Task: estimate the r2SCAN+rVV10 result for a short-circuited W(110)/Hf0.5Zr0.5O2(001)/W(110) capacitor with a polar Pca2_1 film (8 cation planes thick, ordered alloy, bcc W strained to fit the film, abrupt single-domain model, polarization counted from cubic fluorite, with Y in place of all the outermost cations and 1/2 O removed for each outermost cation at its top interface, polarized away from the top interface, planes counted from the interface that the polarization points away from) (remark: not checked against measurements).
Answer: LDOS at EF (cation plane 7) 0.0090 per eV per cation and LDOS at EF (cation plane 8) 0.22 per eV per cation

Q: What does r2SCAN+rVV10 give for a w-Al0.67Sc0.33N(0001) capacitor (Pt(111) electrodes, shorted, V = 0) (10 cation planes thick, ordered alloy with zigzag chains of the rarer cation, fcc Pt strained to fit the film, abrupt single-domain model, planes counted from the interface that the polarization points away from) (remark: not checked against measurements)?
A: The LDOS at EF (cation plane 7) is 0.00034 per eV per cation, the LDOS at EF (cation plane 8) is 0.00082 per eV per cation, the LDOS at EF (cation plane 9) is 0.010 per eV per cation and the LDOS at EF (cation plane 10) is 0.017 per eV per cation.